Computed values

N₂WY (001) (Pnma, #62), 15.6 Å thin film; HISS (remark: doubtful: it includes the strain energy of another functional's geometry); surface energy: 2.62 J/m2
Ru₃Ta₂ (I4/mmm, #139), neutral V_Ru (next to 6 Ru and 8 Ta), simulation box of 25 atoms; OFR2; density of states within about 0.4 eV of the Fermi level: 0.632 states/eV per atom
AlNO₂Zn₂ (100) (Cmc2₁, #36), 4.7 Å thin film; r2SCAN; ionization energy: 5.57 eV
Au₂Se₄SiZn (Pmn2₁, #31); r2SCAN; formation energy: -0.33 eV/atom
CaGaLaSi (Amm2, #38), neutral Siᵢ, simulation box of 28 atoms; r2SCAN; density of states within about 0.4 eV of the Fermi level: 0.430 states/eV per atom
Ti2Ni9Zn (P4/mmm), neutral Ni-on-Zn antisite, 48-atom cell; PBEsol; mean outward shift of the defect site's first shell of neighbours: -0.028 Å; largest shift of a host atom: 0.044 Å
K₂Mg₂O₇Si₂ (P-31m, #162); r²SCAN+D3(BJ); calculated widest gap near the Fermi level: 6.168 eV; calculated gap between filled and empty levels: 6.168 eV
CoPd2Ni5 (Immm), (001) surface, 7.5 Å film; PBEsol; net magnetic moment: 0.72 μB/atom
CuFePd₂ (100) (I4/mmm, #139), 5.8 Å thin film; PBEsol+SOC; density of states within about 0.2 eV of the Fermi level: 1.000 states/eV per atom; largest spin moment on one atom: 3.252 μB; largest orbital moment on one atom, in size: 0.116 μB
Al₂I₂La₃ (P-1, #2); OFR2; density of states within about 0.4 eV of the Fermi level: 0.665 states/eV per atom
HfS₃TeZr (P-3m1, #164), neutral V_Zr, 36-atom supercell, referenced to the pure elements; rVV10 (remark: doubtful); formation energy: 4.17 eV
GaAl2N3 (I-4m2), (100) surface, 9.4 Å film; r2SCAN; surface energy: 2.35 J/m2
N₂OZr₂ (101) (I4/mmm, #139), 11.3 Å thin film; HISS; electron affinity: 2.18 eV
Sn2Ge3 (C2/m), In substituting for Ge (site 2 of 3), 1 in 18; r2SCAN; density of states within about 0.4 eV of the Fermi level: 0.141 states/eV per atom
Ti3AlN (R-3m); PBEsol; volume: 13.6 Å³/atom
B₃BrCl₂O₉Sn₆ (R3, #146); PBEsol; formation energy: -1.69 eV/atom
Cr₄Mo₂V (C2/m, #12); MACE-MPA-0 (machine-learned potential); volume: 13.3 Å³/atom
Ca₃Cu₂Mn₂Sb₄ (P-3m1, #164); PBEsol+DMFT; largest lasting moment of a d shell in the paramagnet: 3.849 μB; largest instantaneous moment of a d shell: 3.944 μB
TaTi5 (P6/mmm); PET-OMat-S (machine-learned potential); shear modulus (Hill average): 43.65 GPa; Young's modulus (Hill average): 116.9 GPa; elastic constant C11: 192.8 GPa; elastic constant C12: 103.8 GPa; elastic constant C13: 60.56 GPa; elastic constant C33: 252.6 GPa
Cd3Hg5Be2S2Te8 (Pm); PBEsol; volume: 29.9 Å³/atom
Zr5AgSn3 (P63/mcm), Al substituting for Ag, 1 in 4; PBEsol; substitution energy: -0.91 eV
Mn₃S₂Sn₂ (R-3m, #166); TM; largest spin moment on one atom: 1.747 μB
Mo₂P₄TaW (11-20) (P3m1, #156), 8.1 Å thin film; PBEsol; surface energy: 2.73 J/m2
HfSi₄Ti₅ (P4/m, #83); PBEsol; formation energy: -0.83 eV/atom